DFT results

rev-vdW-DF2 run on RhCl(PF3)2(a) + AlH3(a) → Rh(PF3)2(a) + AlH3Cl(a) on a Rh(111) surface (remark: this method puts whole depositions too far uphill) finished: reaction energy (each species adsorbed separately) = -0.64 eV
RPBE//rev-vdW-DF2 run on scission of surface-bound CH2C(O)CHCC into surface-bound CCCHCO and CH2 on Co(0001) (remark: not checked against measurements) finished: reaction energy (each species adsorbed separately) = 0.44 eV
RPBE//rev-vdW-DF2 run on elementary step CH3NHC* + * → CH2NHC* + H* on CoSi2(111) with Si termination (remark: not checked against measurements) finished: reaction energy (each species adsorbed separately) = 0.28 eV
optB88-vdW//rev-vdW-DF2 run on reaction Cu(cod)* → Cu* + cod* on Cu(111), cod: 1,5-cyclooctadiene (remark: this method puts whole depositions too far uphill) finished: reaction energy (each species adsorbed separately) = 0.76 eV